| compound | space group | system | method | result |
|---|---|---|---|---|
| LaCu2GeSi | I4mm | neutral Cu-on-La antisite defect (CuLa), 25 atoms/cell | r2SCAN+SOC | density of electronic states g(E) within roughly 0.4 eV on either side of the Fermi level 0.318 states/eV per atom |
| TaTi7Ru6Cu2 | Cm | close pair | PBEsol | density of electronic states g(E) within roughly 0.4 eV on either side of the Fermi level 0.561 states/eV per atom; pairwise interaction energy ΔE_int (positive = repulsive) 0.050 eV |
| Y2PdCu3Ga4 | P-4m2 | neutral Y-site vacancy (VY), 30 atoms/cell | r²SCAN | density of electronic states g(E) within roughly 0.4 eV on either side of the Fermi level 0.451 states/eV per atom |
| TiHf2NbO8 | Cmm2 | neutral Nb-on-Hf antisite defect (NbHf) (site 1 of 2), 24 atoms/cell | PBEsol | density of electronic states g(E) within roughly 0.4 eV on either side of the Fermi level 0.387 states/eV per atom; near-EF spin polarization 19.35 %; total spin moment per cell 0.895 μ_B; maximum local spin moment 0.284 μ_B |
| CaIrSn3 | I4mm | neutral Sn self-interstitial (Sn_i), 25 atoms/cell | HSEsol | density of electronic states g(E) within roughly 0.4 eV on either side of the Fermi level 0.298 states/eV per atom |
| V3P | Pm-3n | - | HSE06 | density of electronic states g(E) within roughly 0.4 eV on either side of the Fermi level 0.416 states/eV per atom |
| VMoPt4Si6 | Pm | neutral Si-site vacancy (v_Si) (site 1 of 6), 24 atoms/cell | r²SCAN | density of electronic states g(E) within roughly 0.4 eV on either side of the Fermi level 0.380 states/eV per atom |
| Fe13Ge3 | Pm-3m | - | r2SCAN+rVV10 | density of electronic states g(E) within roughly 0.4 eV on either side of the Fermi level 0.641 states/eV per atom; near-EF spin polarization -44.03 %; maximum local spin moment 2.875 μ_B |
| CaNi4B | P6/mmm | Ga substituting for B, 1 in 6 | r²SCAN | density of electronic states g(E) within roughly 0.4 eV on either side of the Fermi level 0.839 states/eV per atom |
| InBi | P4/nmm | - | AM05 | density of electronic states g(E) within roughly 0.4 eV on either side of the Fermi level 0.357 states/eV per atom |
| SnGe14C | P3m1 | neutral Sn-site vacancy (VSn), 64 atoms/cell | GAM | density of electronic states g(E) within roughly 0.4 eV on either side of the Fermi level 0.170 states/eV per atom |
| La4Ir3RhAu2 | Cm | - | PBEsol | density of electronic states g(E) within roughly 0.4 eV on either side of the Fermi level 0.616 states/eV per atom; Hill-averaged shear modulus GH 22.76 GPa; aggregate Young's modulus Y (VRH) 63.33 GPa; highest Γ-point phonon frequency of the simulation cell 163.4 cm^-1; excess enthalpy over a mechanical mixture of Cmmm La2Rh2Au and Cmmm La2Ir2Au 0.767 meV atom⁻¹; isotropic Poisson ratio (VRH) 0.391 |